{"formula": "NbMoRh2Al4", "sg": "P-4m2", "xc": "r2SCAN", "density of states within about 0.2 eV of the Fermi level [states/eV per atom]": 0.672}
{"formula": "Y2C electride", "sg": "R-3m", "xc": "HISS", "density of states within about 0.2 eV of the Fermi level [states/eV per atom]": 0.372, "mean Fermi velocity [10⁵ m/s]": 1.965}